Computed values

With r2SCAN meta-GGA, we obtain for Pb7S6Se in C2/m, no. 12 (uniaxial ε_[001] = +2%, ε⊥ = 0) (remark: doubtful) a mean electron effective mass of 0.17 m_e.
Calculations on Cu2O in Pn-3m (+2% uniaxial strain along [110]) with DFT-LDA yield a mean electron effective mass of 1.01 m_e. As measured, unstrained Cu2O (Pn-3m) has an electron mass of 1 m_e.
With DFT (PBE), we obtain for InScNP in P3m1, no. 156 a mean electron effective mass of 0.93 m_e.
Calculations on MgSnO2 in P4mm with rev-vdW-DF2 yield a mean electron effective mass of 0.64 m_e.
With DFT (PBEsol), we obtain for BaSr2Ti3O9 in P-3m1, no. 164 (ε_biax = +2.25% in the (0001) plane) (remark: doubtful: the result may have an error that comes from the set-up or the analysis) a mean electron effective mass of 0.56 m_e.
With DFT (PBE), we obtain for Ba2BiSbO6 in Fm-3m, no. 225 (-1% uniaxial deformation along [111]) (remark: doubtful) a mean electron effective mass of 0.31 m_e.
Calculations on a nanosheet of NaBiCl4 with RPBE+D3 (remark: doubtful) yield a mean electron effective mass of 0.62 m_e.
Calculations on TiO2 in Pnma, no. 62 (ε_biax = -1.5% in the (001) plane) with GFN1-xTB (tight binding) (remark: doubtful: it relaxed to a cell whose proportions differ from the given one's by over 8%) yield a mean electron effective mass of 2.04 m_e. In the lab, unstrained TiO2 (anatase, I41/amd) shows an electron mass of 1 m_e (smallest effective mass, slightly oxygen-deficient).
With r2SCAN meta-GGA, we obtain for LaMnBiO in P4/nmm, no. 129 (at p = 4 GPa) a mean electron effective mass of 2.90 m_e.
Calculations on natrite (Na2CO3) with r2SCAN meta-GGA yield a mean electron effective mass of 0.62 m_e.
With PBE+D3, we obtain for Li2CuTeS3I in Cm, no. 8 (ε_biax = +1% in the (010) plane) a mean electron effective mass of 0.39 m_e.
Calculations on B2S2Te in I4_1md, no. 109 (at p = 4.5 GPa) with DFT (PBEsol) (remark: doubtful) yield a mean electron effective mass of 0.89 m_e.
With DFT (PBEsol), we obtain for ScPb2NbO6 in Pmm2 (remark: doubtful) a mean electron effective mass of 0.90 m_e.
With DFT (PBEsol), we obtain for Sr2ZrHfO6 in Pmm2, no. 25 (in the Sr2ZrTiO6 lattice) a mean electron effective mass of 0.57 m_e.
With r2SCAN meta-GGA, we obtain for LiBS2 in P3m1, no. 156 (+2% uniaxial deformation along [0001]) a mean electron effective mass of 0.39 m_e.
Calculations on Nb2SnO6 in P-3m1, no. 164 (at p = 2 GPa) with DFT (PBEsol) (remark: doubtful) yield a mean electron effective mass of 1.55 m_e.